Calculated properties

- B-decorated Σ3(112)/[11̄0] STGB in fcc-Ir, solute coverage 1.38 atoms/nm²: PBEsol (remark: the same calculation in r2SCAN missed its lab check) segregation energy at the most stable site, relative to the most stable site in bulk Ir (negative = bound) -1.73 eV